DFT results

- clean Co(0001) surface, N atom (bonded to 3 H, and to Co of the surface) of intact adsorbed NH3, adsorbed at a surface density of 1.19 × 10¹⁴ per cm²: PBEsol ΔSCF on r2SCAN+rVV10 geometries (remark: not checked against measurements) XPS chemical shift of N 1s vs. N bonded to 3 H in NH₃(g) (adsorbate-free surface work function added) -0.49 eV
- Mo3Si in Pm-3n, interstitial Br, most stable site, Br next to 1 Si and 3 Mo, host Si displaced off the lattice sites: DFT (r2SCAN) (remark: rough, from a coarse k-mesh) relaxation volume 26.3 Å³
- amorphous TiSi2O6, reaction Ti-O + NH3 → Ti-NH2 + H-O of one molecule with one Ti-O bond, at one 2.18 Å bond picked for a low product, with the attacked Ti bonded to 6 O, and the leaving O to 3 Ti at angles of 92° and 98° to the bond: r2SCAN+rVV10 (remark: a learned potential made the glass; other bonds change too) ZPE correction to the energy of the reactant complex (relative to the isolated molecule and pristine glass) 0.14 eV, transition-state ΔZPE with respect to the free molecule and the bare glass 0.00 eV, zero-point contribution to the energy of reaction (referenced to the isolated molecule and pristine glass) 0.10 eV
- product complex of the gas-phase ligand exchange ZnCl2 + Al(N(CH3)2)3 → Zn(N(CH3)2)Cl + Al(N(CH3)2)2Cl, singlet spin state: ωB97X-D3(BJ) ΔS(298 K, 1 bar) relative to separated reactants -169.9 J/(mol K), Zn–N distance for the extra bond between the two reactants 2.02 Å, MBO(Zn–N) for the additional bond between reactants 1 and 2 0.57, Hirshfeld fragment charge (first reactant) -0.09 e